DFT results

Calculations on a neutral Ir vacancy (next to 12 Ir) in Ir7Al (space group Fm-3m) (32-atom cell, Al-rich) with GGA-PBEsol (remark: doubtful) yield a ΔE_f of 2.44 eV.

Calculations on a neutral Mo vacancy (site 1 of 4) in Mo4S3Se3Te2 (space group Cm) (24-atom cell, from the pure elements) with HSE06+D3(BJ) (remark: doubtful: it includes the strain energy of another functional's geometry) yield a ΔE_f of 6.23 eV.